First-principles data

## InGaZnO4 (amorphous, quench rate = 3 K/ps), Ga atom (bonded to 4 O; 3.72 Å from the defect) at an O vacancy (charge +2; the missing O was bonded to 2 Ga and 2 Zn; nearest metals Ga at 2.1 Å, Zn at 2.2 Å, Zn at 2.3 Å, Ga at 2.3 Å and In at 3.4 Å)
r2SCAN meta-GGA results
remark: such values missed their lab check; a learned potential made the glass
quadrupole interaction constant C_Q of the ⁷¹Ga nucleus: 17.3 MHz
electric-field-gradient (EFG) asymmetry η: 0.50